r2SCAN+rVV10 run on monoclinic manganese(III) fluoride (C2/c) finished: ρ = 3.84 g/cc, decomposition energy (negative if stable) = -91 meV per atom, cohesive energy = 4.40 eV/atom [measured: density = 3.701 g/cm³ (monoclinic, VF3 type, powder, 291 K, X-ray diffraction), cohesive energy = 4.12 eV per atom (heats of formation)]
r2SCAN+rVV10 run on monoclinic BiBeCl₅ (C2/m) finished: ρ = 3.55 g/cc, cohesive energy = 3.21 eV/atom
PBE run on orthorhombic Na₂(OH)I (Cmcm) finished: shear modulus G = 1.1 GPa, E = 3 GPa
PBE run on trigonal Ca₃Pr₆Cu₂Bi₉ (P3̄) (remark: 4f moments left out) finished: magnetic moment per atom = 0.0 μB per atom
r²SCAN run on tetragonal ScOsGa₂ (P4/mmm) finished: magnetic moment per atom = 0.1 μB per atom
PBEsol+U+V run on CoTeO4 (P21/c), element: Co finished: average U value from linear response theory = 8.39 eV, average intersite interaction V with the ligands from linear-response theory = 1.13 eV, d-orbital contribution to the valence band maximum from PBEsol+U+V = 15 %
r²SCAN run on triclinic CoMn₂TaO₆ (P1) finished: enthalpy of formation = -2.2 eV/atom
r²SCAN run on hexagonal MgAg₅ (P6̄2m) finished: enthalpy of formation = -0.1 eV/atom
r²SCAN run on hexagonal BaCa₂Zn₃Si₃ (P6̄m2) finished: magnetic moment per atom = 0.0 μB per atom
r²SCAN run on Ti6Al2CO (P4/mnc) finished: magnetic moment per atom = 0.0 μB per atom
PBE run on D022 vanadium trialuminide finished: magnetic moment per atom = 0.0 μB per atom
r²SCAN run on Sr4PbCeO8 (P2/m) finished: average volume per atom = 16 Å^3/atom